Calculated properties

Within r2SCAN meta-GGA, an In atom (neighbours O at 2.06, 2.06 and 2.11 Å; H at 2.32 Å; nearest metal Ga at 2.72 Å; 2.11 Å from the defect) with the most spin in its sphere at an O vacancy holding one H (charge 0; as H on metal; the missing O was bonded to 2 In and 1 Ga; nearest metals In at 2.0 Å, In at 2.1 Å, Ga at 2.2 Å, Ga at 3.4 Å and In at 3.5 Å) in a-InGaZnO4 (cooling rate 270 K/ps) (remark: not checked against measurements; a learned potential made the glass; the structure isn't a minimum in HSE06; this method's Ga and In couplings were 30 to 70% too small in two measured radicals; the isotropic part lacks core polarization; this form is never the stable one in HSE06) is found to have a Fermi contact term for ¹¹⁵In of 2884 MHz, a ¹¹⁵In hyperfine coupling tensor principal component (smallest in magnitude) of 2795 MHz, a ¹¹⁵In hyperfine interaction along the principal axis of second-strongest coupling of 2803 MHz and an A_max(¹¹⁵In) (hyperfine principal value of largest magnitude) of 3053 MHz.